InAl2P3 [Imm2] was studied in PBE0, where its theoretical band gap equals 2.96 eV.

Within HSE06+D3(BJ), Sb3GaSe4Te2 [Cm] is found to have a theoretical band gap of 0.74 eV.

Within HSE06, WSnO4 [Pnna] (remark: doubtful: two programs disagree under PBEsol) is found to have a theoretical band gap of 2.39 eV. Measurements on it find a band gap of 1.7 eV (α, approximate).

Ta3Sc2Zn [P4/mmm] was studied in r2SCAN+SOC, where its theoretical band gap equals 0.00 eV.

Within PBEsol, rhombohedral BiFeO3 [R3c] (-1% biaxial strain in the (0001) plane) is found to have a theoretical band gap of 0.83 eV.

RhAl3 [C2/c] was studied in AM05, where its theoretical band gap equals 0.00 eV.

In4AsBi3 [P-43m] (in the unit cell of Ga4AsBi3) was studied in PBEsol, where its theoretical band gap equals 0.00 eV.

Within r²SCAN, K2CdThTe2S2 [P2/m] is found to have a theoretical band gap of 1.40 eV.

aluminum tantalate (AlTaO4) [C2/m] was studied in DSH, where its theoretical band gap equals 7.37 eV.

Within PBEsol, Ni3C [R-3c] (+2% biaxial strain in the (10-10) plane) is found to have a theoretical band gap of 0.00 eV.

Within HSE06, MgGa2SnAs4 [I-42m] is found to have a theoretical band gap of 1.08 eV.

SnPt4S3Se7 [P3m1] was studied in HSE06, where its theoretical band gap equals 0.57 eV.

Within GW (G0W0@HSE06), ScBi3S6 [R-3] is found to have a theoretical band gap of 2.62 eV.

Within r²SCAN, ScNbRu4 [F-43m] (in the unit cell of ScNbCo4) is found to have a theoretical band gap of 0.00 eV.

gallium nitride (GaN) [P4_2/mnm] (at a pressure of 4 GPa) was studied in HSE06, where its theoretical band gap equals 3.33 eV. In the lab, GaN (phase not stated) at ambient pressure shows a band gap of 3.27 eV (direct, Γ point, cubic form implied by X and L points).

FeIr4 [R-3m] was studied in HSE06, where its theoretical band gap equals 0.00 eV.

In6PSb5 [P3m1] (in the unit cell of Ga6PSb5) was studied in LDA, where its theoretical band gap equals 0.00 eV.

Within r²SCAN, TaPSe [Immm] is found to have a theoretical band gap of 0.00 eV.

NbTiMo4 [Cmmm] was studied in optB88-vdW, where its theoretical band gap equals 0.00 eV.

In5N4P [R3m] (at a pressure of 10 GPa) was studied in r²SCAN, where its theoretical band gap equals 0.00 eV.

Li4AgCl5 [R3m] was studied in evGW0@r2SCAN, where its theoretical band gap equals 5.51 eV.

Within MN12-SX, InAlO3 [R3m] is found to have a theoretical band gap of 3.41 eV.

Ti2W3 [R-3m] ((0001) plane strained biaxially by +3%, remaining dimensions unchanged) was studied in HSE06, where its theoretical band gap equals 0.00 eV.

Ga4CO4 [Cmc2_1] was studied in HSE06, where its theoretical band gap equals 4.26 eV.

Within DD-RSH-CAM, AlSiS3 [P-31m] (on the lattice of InSiS3) is found to have a theoretical band gap of 3.08 eV.

Within optB88-vdW, Ge3Bi2SeTe5 [R3m] is found to have a theoretical band gap of 0.00 eV.

aluminum monotelluride (AlTe) [C2/m] was studied in rMS-RPBEl, where its theoretical band gap equals 0.00 eV.

KSrAs [F-43m] was studied in QSGW, where its theoretical band gap equals 2.30 eV.

Within WC, TaV2C [P6_3/mmc] is found to have a theoretical band gap of 0.00 eV.

ordered GaP0.25As0.25Sb0.5 [Amm2] was studied in r²SCAN, where its theoretical band gap equals 0.36 eV.

Within PBEsol, lead diselenide (PbSe2) [Pnnm] is found to have a theoretical band gap of 0.28 eV.

Mg3AsCl3 [Pm-3m] was studied in HSEsol, where its theoretical band gap equals 3.02 eV.